First-principles data

TASK on r2SCAN geometries run on ZnTe (F-43m) at a substitutional Ga doping level of 5.6×10²⁰ cm⁻³ (Zn-site dopant fraction x = 3.12%), periodic impurity array (q = 0), undoped r2SCAN+rVV10 latt. params., w/o SOC (remark: not checked against measurements) finished: theoretical centroid of the majority-spin Ga s-derived in-gap level, measured from the valence band maximum = 1.83 eV, theoretical lowest energy of the majority-spin Ga s-like state in the forbidden gap, measured from the valence-band maximum = 1.57 eV, theoretical top of the spin-majority Ga s states within the gap relative to the valence band maximum = 1.90 eV, occupation of the in-gap Ga s level in the majority-spin channel = 100 %, Ga-projected weight of the majority-spin Ga s level within the bandgap = 31 %